DFT results

Task: estimate the DD-PBE0 on HSE06 geometries result for a N–Mg defect pair (N_O–Mg_Al) in sapphire (Al2O3) (charge +3, spin 1/2, about C1 symmetry, nucleus: O with 1 N at 1.35 Å and 3 Al at 1.97 to 2.15 Å, 1.35 Å from the atom with the most spin).
Answer: isotropic ¹⁷O HFCC -13.2 MHz, ¹⁷O anisotropic hfi parameter (A∥ − a)/2 -19.5 MHz, ¹⁷O quadrupole coupling constant -12.5 MHz and Voronoi atomic spin population ρ 0.093 electrons

Task: estimate the HISS result for interstitial H near the interfaces of the ZrO2/SiO2 stack on Si(001) (6.5 Å into the Si from interface 1, the upper (001) face of Si against SiO2, bonded to 2 Si at charge +1, bonded to 1 Si at charge -1, Fermi level at the VBM of Si, against H2 molecules) (remark: one site in one model; its depth differs with its charge; not checked against measurements).
Answer: E_f (q = -1) 2.80 eV

Task: estimate the r2SCAN-D4/SMD//B3LYP-D4 result for the aqueous cleavage of the Si-N bond of SiF3-NHSiF3 (a cluster model of silicon nitride) by HF with H3O⁺ (3 further explicit waters, etchant at 1 mol/L, its parts already together, associative path) (remark: this method missed its lab check; the change with temperature is unreliable; rough, as its top isn't a saddle; ωB97M-V's Si-N barriers are far below those from measured etch rates).
Answer: base-10 logarithm of the per-bond Eyring rate in s⁻¹ at 80 °C and a pre-associated etchant concentration of 1 mol L⁻¹ 7.2

Task: estimate the DFT-HSE06 result for a vacancy–C defect pair (V_O–C_O) in monoclinic Ga2O3 (at O sites with 4 Ga neighbors (average 2.01 Å) and 3 Ga neighbors (average 1.87 Å), spin moment 0 μB in the +2 charge state and 1 μB in the +1 charge state, with the +1 charge state in a metastable structure) (remark: one charge is never the lowest (negative U); one vibration describes it poorly; the host also self-traps holes; such barriers missed their lab check, and real ones can be far lower).
Answer: classical hole capture barrier at charge +1 from the configuration coordinate diagram 0.50 eV

Q: What does r2SCAN ΔSCF give for a vacancy–La defect pair (V_Ti–La_Sr) in antiferrodistortive TiSrO3 (charge -3, atom: Ti with 6 O at 1.78 to 2.05 Å, 3.9 Å from the defect) (remark: such values missed their lab check, which had only other elements)?
A: The Ti 2p BE shift vs. pristine crystal is -0.43 eV, the Ti 2p BE shift due to initial-state effects, relative to the perfect lattice is -0.64 eV and the final-state contribution to the Ti 2p core-level shift relative to the perfect crystal is 0.21 eV.

Task: estimate the r2SCAN+rVV10 on rescaled rev-vdW-DF2 geometries result for Ga in place of one Co atom 1.9 Å below the Co/Si-terminated CoSi2(110) surface (remark: the same calculation in rev-vdW-DF2 missed its lab check on pure metals; metastable, as a structure with a displaced host atom lies lower).
Answer: Ga_Co defect formation energy with chemical potentials from gas-phase GaH3 minus 3/2 H2 for Ga and the ferromagnetic elemental solid for Co 0.52 eV and E_seg (vs. equivalent site 3.8 Å deep, negative when this site is preferred) -0.15 eV

Task: estimate the ωB97M-V//r2SCAN+rVV10 result for MgCp2 adsorbed on hydroxylated monoclinic HfO2(001), with 7.6 bridging OH per nm² (coverage 0.95 per nm², intact) (remark: not checked against measurements; partly dissociated, with a bond stretched by over 18%).
Answer: E_slab+ads − E_slab − E_ads,free -1.31 eV

Task: estimate the HSE06 + transition-state theory with a kT/h prefactor result for a singly coordinated O with a dangling bond, bonded to one Si, near the SiO2/Si(111) interface, interface model 2 (0.7 Å into the amorphous SiO2 from interface 2, total charge 0, reaction: O-H → bare O + H in a nearby bond) (remark: one path at one site in one model; not checked against measurements).
Answer: log10 kf (kf in s⁻¹, ZPE-corrected) at 125 °C -22.0, log10 kf (kf in s⁻¹, ZPE-corrected) at 400 °C -7.5, base-10 logarithm of the reverse rate constant (s⁻¹) including zero-point energy at 125 °C 4.2 and base-10 logarithm of the reverse rate constant (s⁻¹) including zero-point energy at 400 °C 8.0